{"compound": "Ni3Ga", "space_group": "Pm-3m", "method": "DFT-PBE", "density ρ [g/cc]": 8.86, "formation energy with respect to competing phases [meV per atom]": -21, "cohesive energy per atom [eV atom⁻¹]": 4.51, "electronic density of states at the Fermi level N(EF) [per eV per atom]": 0.82}